Q: What does ωB97M-V//ωB97X-D3(BJ) give for the gas-phase ion-pair formation e⁻ + SiCl(NMe2)2 → Si(NMe2)2⁺ + Cl⁻ + e⁻ (remark: not checked against measurements)?
A: The thermodynamic threshold (T = 0 K) is 6.77 eV.

Q: What does CCSD(T)//ωB97X-D3(BJ) give for the gas-phase ion-pair formation e⁻ + InH2Et → InHEt⁺ + H⁻ + e⁻ (remark: not checked against measurements)?
A: The thermodynamic threshold (T = 0 K) is 8.43 eV.

Task: estimate the B2GP-PLYP-D3(BJ)//ωB97X-D3(BJ) result for the gas-phase dissociative electron attachment e⁻ + GeMe2(iPr) → GeMe2 + iPr⁻ (remark: not checked against measurements; a structure keeps a stray imaginary mode).
Answer: thermodynamic threshold (T = 0 K) 2.15 eV

Q: What does PBE0-D3(BJ)//ωB97X-D3(BJ) give for dissociative electron capture by gaseous MoOBr to give MoBr + O⁻ (remark: not checked against measurements)?
A: The thermodynamic threshold (T = 0 K) is 4.53 eV.